DFT results

Calculations on a Zn atom (bonded to 4 O; to 5 O without the defect; 2.42 Å from the defect) at an O vacancy (charge +2; the missing O was bonded to 1 In, 2 Ga and 1 Zn; nearest metals Ga at 2.1 Å, In at 2.2 Å, Ga at 2.3 Å, Zn at 2.4 Å and Ga at 3.6 Å) in amorphous InGaZnO$_{4}$ quenched at 270 K/ps with LAK on r2SCAN geometries (remark: such values missed their lab check; a learned potential made the glass) yield a ⁶⁷Zn NQCC (C_Q) of 18.8 MHz.

Calculations on a C atom (bonded to H and 2 C, and to Mo of the surface; one of 2 alike) of intact adsorbed RuCp2 on bare Mo(110) (coverage 0.89 per nm²) with r2SCAN ΔSCF on r2SCAN+rVV10 geometries (remark: not checked against measurements; partly dissociated, with a bond stretched by over 18%) yield a ΔBE(C 1s) vs. C bonded to H, 2 C and Ru in RuCp2(g) after adding Φ of the adsorbate-free surface of -1.61 eV, an initial-state part of the C 1s shift (relative to C bonded to H, 2 C and Ru in gaseous RuCp2, after adding the adsorbate-free surface's work function) of 0.92 eV and a final-state (screening) part of the C 1s shift (relative to C bonded to H, 2 C and Ru in gaseous RuCp2, after adding the adsorbate-free surface's work function) of -2.53 eV.

With ωB97M-V//ωB97X-D3(BJ), we obtain for the gas-phase dissociative electron attachment e⁻ + BMeF2 → BMeF + F⁻ (remark: not checked against measurements) a 0 K thermochemical limit for the reaction of 4.10 eV.

Calculations on the reaction [C4H9O3P]H* + Hf(NMe2)4 → [C4H9O3P]Hf(NMe2)3* + HNMe2 (Hf(NMe2)4 = tetrakis(dimethylamido)hafnium) at a full inhibitor layer of butylphosphonic acid (bound by BuPO3H2 + H* → PC4H10O3* + H2; 5.1 per nm²) on Si(100)-(2×1), with one H on each dimer atom (1.18 nm² cell, gas at 10 Pa) with transition-state theory on rev-vdW-DF2//r2SCAN+rVV10 (remark: not checked against measurements; from a constrained structure, not a true saddle; with estimated vibrations) yield an Arrhenius activation energy of the reaction from the adsorbed state at 250 °C of 4.63 eV, a log10[k(250 °C)/s⁻¹] for the adsorbed precursor state reacting of -34.7 and a log10 of the reactive sticking coefficient at 250 °C of -47.9.